Simulation summary

Cd3BeSe4 (P-43m) by r2SCAN → electronic part of the relative permittivity at the r²SCAN level 6.31
thortveitite-type Sc2Ge2O7 (C2/m) by r2SCAN → electronic part of the relative permittivity at the r²SCAN level 3.58